Calculated properties

| formula | case | theory | remark | result |
|---|---|---|---|---|
| model 3 of the SiO2/Si(001) interface | Si atom (bonded to 1 O at 1.64 Å and 3 Si at 2.33 to 2.35 Å; 2.9 Å from the defect's centre; 2.4 Å into the Si from the interface) at a regular Si-Si bond with added F (charge -1; 0.4 Å into the Si from the interface) in a stack | PBEsol ΔSCF on HSE06 geometries | atoms' shifts narrowly missed their lab check; one small model of the interface; the passivant doesn't stay bonded at the defect; the named bond stays whole, and another breaks; the frozen core made Si's shifts 12% too large in test molecules | Si 2p core-level shift relative to the mean binding energy inside defect-free Si 0.19 eV; Si 2p ΔBE (initial-state part, ref. mean BE inside the Si without the defect) -0.17 eV; total minus initial-state Si 2p binding energy shift, both relative to the interior average of the defect-free Si 0.36 eV |
| 4H-SiC | H–Cl defect pair (H_{i}–Cl_{C}), 4H polytype, charge 0, on the C site with 4 Si at 1.88 to 1.90 Å, atom: Si with 3 C at 1.85 Å and 3 Si at 2.48 to 2.50 Å, 2.6 Å from the defect | r²SCAN ΔSCF | such values missed their lab check; the frozen core may make Si's shifts 10 to 20% too large | Si 2p core-level shift relative to the same site in the perfect crystal -1.15 eV; Si 2p binding energy minus its site-averaged value in the defect-free lattice -1.16 eV; initial-state Si 2p binding-energy shift with respect to the corresponding site in the pristine crystal -0.60 eV; final-state contribution to the Si 2p core-level shift relative to the same site in the perfect crystal -0.55 eV |
| Al0.25Ga0.75N with Si3N4 films on its polar faces | Si atom (bonded to 1 H at 1.51 Å and 4 N at 1.78 to 1.89 Å; bonded to the added H; 5.3 Å into the amorphous Si3N4 from the interface at the N face (000-1) of Al0.25Ga0.75N) at interstitial H (charge -1; 4.9 Å into the amorphous Si3N4 from the interface at the metal face (0001) of Al0.25Ga0.75N) in a stack | PBEsol ΔSCF on HSE06 geometries | atoms' shifts narrowly missed their lab check; one small model of the interface; the frozen core made Si's shifts 12% too large in test molecules | Si 2p chemical shift from the average binding energy in the bulk-like region of the amorphous Si3N4 in the absence of the defect -1.09 eV; Si 2p binding energy shift due to initial-state effects, relative to the line averaged over the interior of the amorphous Si3N4 before the defect is introduced -0.98 eV; final-state contribution to the Si 2p core-level shift relative to the mean line inside defect-free amorphous Si3N4 -0.11 eV |
| low quartz (SiO2) | B interstitial (B_{i}), charge +1, atom: Si with 3 O at 1.61 to 1.66 Å and 1 Si at 2.33 Å, 2.4 Å from the defect | PBEsol ΔSCF on r²SCAN geometries | such values missed their lab check; the frozen core may make Si's shifts 10 to 20% too large | Si 2p BE shift vs. pristine crystal 0.12 eV |
| SiO2/Si0.75Ge0.25(001) with the substrate at its relaxed lattice constant | Si atom (bonded to 2 O at 1.62 to 1.64 Å and 2 Si at 2.32 to 2.36 Å; 0.2 Å into the amorphous SiO2 from the interface) in a stack | PBEsol ΔSCF on HSE06 geometries | atoms' shifts narrowly missed their lab check; one small model of the interface; the alloy is an ordered stand-in; the frozen core made Si's shifts 12% too large in test molecules; includes this model's interface dipole | Si 2p BE shift (reference: mean peak position inside the Si0.75Ge0.25) 1.44 eV; initial-state shift ΔEB of the Si 2p level relative to its mean in the interior of the Si0.75Ge0.25 0.61 eV; total minus initial-state Si 2p core-level shift (both relative to the mean line inside the Si0.75Ge0.25) 0.83 eV |
| SiO2/4H-SiC(11-20) | Si atom (bonded to 4 C at 1.83 to 1.89 Å; 2.7 Å from the defect's centre; 5.0 Å into the 4H-SiC from the interface) at interstitial C (charge +2; 7.3 Å into the 4H-SiC from the interface) in a stack | PBEsol ΔSCF on HSE06 geometries | atoms' shifts narrowly missed their lab check; one small model of the interface; the frozen core made Si's shifts 12% too large in test molecules | ΔBE(Si 2p) vs. the interior average of defect-free 4H-SiC 1.08 eV; ΔE_init(Si 2p) relative to the mean binding energy inside defect-free 4H-SiC 1.20 eV; core-hole screening component of the silicon 2p XPS shift from the mean peak position inside the 4H-SiC without the defect -0.12 eV |
| Si3N4 on (001)-oriented Si | Si atom (bonded to 1 H at 1.51 Å and 3 Si at 2.33 to 2.37 Å; 1.3 Å into the Si from the interface) in a stack | PBEsol ΔSCF on HSE06 geometries | atoms' shifts narrowly missed their lab check; one small model of the interface; the frozen core made Si's shifts 12% too large in test molecules | Si 2p chemical shift from the average binding energy in the bulk-like region of the elemental Si 0.07 eV; Si 2p XPS shift (initial-state part, referenced to the average peak position inside the Si) -0.11 eV; final-state part of the Si 2p CLS (vs. Si interior mean) 0.18 eV |
| film of HfO2 on SiO2-covered Si(001) | Si atom (bonded to 4 Si at 2.35 to 2.36 Å; 7.2 Å into the Si from the Si/SiO2 interface at the channel's upper face) in a stack | r²SCAN ΔSCF on HSE06 geometries | atoms' shifts narrowly missed their lab check; one small model of the interface; the frozen core made Si's shifts 12% too large in test molecules | Si 2p chemical shift from the average binding energy in the bulk-like region of the elemental Si 0.00 eV |